Simulation summary

V₂WMoSe₈ in P-6m2, #187 by rev-vdW-DF2 -> density of states within about 0.4 eV of the Fermi level 0.313 states/eV per atom, spin polarisation near the Fermi level -17.42 %, largest spin moment on one atom 0.828 μB
TaNbRu2 in P4mm, at 4 GPa by r²SCAN (remark: doubtful: the average over energy may be far from the value at the Fermi level itself, and can even change the other way) -> density of states within about 0.4 eV of the Fermi level 0.766 states/eV per atom
TaNbC2 in P-6m2, P-6m2 order with 25% unlike pairs by rev-vdW-DF2 -> density of states within about 0.4 eV of the Fermi level 0.753 states/eV per atom
thiospinel nickel cobalt sulfide, +3% strain along [001], no Poisson relaxation by PBE -> density of states within about 0.4 eV of the Fermi level 0.572 states/eV per atom
Re₂WTaTe₈ in Pm, #6 by PBE+D3(BJ) -> density of states within about 0.4 eV of the Fermi level 0.433 states/eV per atom
Mo₃ReS₈ in P-6m2, #187, biaxially strained by -3.6% in the (0001) plane, cell otherwise fixed by PBE+D3(BJ) -> density of states within about 0.4 eV of the Fermi level 0.203 states/eV per atom, energy relative to the unstrained cell 35.55 meV/atom, mean in-plane stress, positive in tension -10.18 GPa
HfW₂TiSi₄ in Pm, #6 by LDA -> density of states within about 0.4 eV of the Fermi level 0.575 states/eV per atom
HfTi₄Se₁₀ in P-3m1, #164, (0001) plane strained biaxially by -1.2% by optB88-vdW -> density of states within about 0.4 eV of the Fermi level 0.273 states/eV per atom, energy relative to the unstrained cell 2.738 meV/atom, mean in-plane stress, positive in tension -1.612 GPa
Hf₃ZrTi₂N₆ in P-1, #2, (001) plane strained biaxially by -0.8% by r2SCAN+SOC -> density of states within about 0.4 eV of the Fermi level 0.356 states/eV per atom
NbMo3S8 in Pmm2 by r2SCAN+rVV10 (remark: doubtful) -> density of states within about 0.4 eV of the Fermi level 0.224 states/eV per atom
Nb₄SeTe₇ in Pm, #6 by LDA -> density of states within about 0.4 eV of the Fermi level 0.552 states/eV per atom
Co3NiSi8 in C2/m, +1% uniaxial strain along [010], other dimensions held by r²SCAN -> density of states within about 0.4 eV of the Fermi level 0.266 states/eV per atom, energy relative to the unstrained cell 1.246 meV/atom, uniaxial stress, positive in tension 3.149 GPa
spinel copper thiochromite, at p = 1.5 GPa by r²SCAN -> density of states within about 0.4 eV of the Fermi level 0.344 states/eV per atom, spin polarisation near the Fermi level 68.66 %, largest spin moment on one atom 2.936 μB
Ti₈C₅ in R-3m, #166, at p = 4 GPa by revPBE -> density of states within about 0.4 eV of the Fermi level 0.494 states/eV per atom
VNbO4 in Pc, +0.8% biaxial strain in the (001) plane by PBEsol -> density of states within about 0.4 eV of the Fermi level 0.401 states/eV per atom, spin polarisation near the Fermi level 68.81 %, largest spin moment on one atom 1.627 μB, energy relative to the unstrained cell 1.351 meV/atom, mean in-plane stress, positive in tension 2.887 GPa
KAu₄In₆ in P-6m2, #187 by r²SCAN -> density of states within about 0.4 eV of the Fermi level 0.318 states/eV per atom
SiNb₂N₃ in P-3m1, #164 by LAK -> density of states within about 0.4 eV of the Fermi level 0.310 states/eV per atom
TaMoN₂ in C2/m, #12, uniaxial [010] strain of -2.4% by PBE -> density of states within about 0.4 eV of the Fermi level 0.384 states/eV per atom, energy relative to the unstrained cell 8.408 meV/atom, uniaxial stress, positive in tension -10.59 GPa
ZrTi₇Si₈ in Amm2, #38, (100) plane strained biaxially by -2.4% by LDA (VWN) -> density of states within about 0.4 eV of the Fermi level 0.599 states/eV per atom
SrSiP in R3, #146, constrained to the SrSiAs lattice by PBEsol (remark: doubtful: the average over energy may be far from the value at the Fermi level itself, and can even change the other way) -> density of states within about 0.4 eV of the Fermi level 0.395 states/eV per atom
V₇WCN₅ in Amm2, #38, shear strain of +5.4% between the [100] and [010] directions by LAK -> density of states within about 0.4 eV of the Fermi level 0.459 states/eV per atom
HfV₄C₃ in P6₃/mmc, #194 by optB88-vdW -> density of states within about 0.4 eV of the Fermi level 0.712 states/eV per atom
Hf₂ZrC₃ in C2/m, #12 by PBEsol -> density of states within about 0.4 eV of the Fermi level 0.146 states/eV per atom, energy relative to the P2/m order -0.948 meV/atom
Au₃Ga₃Se₅Te in Cm, #8 by PBE+D3(BJ) -> density of states within about 0.4 eV of the Fermi level 0.314 states/eV per atom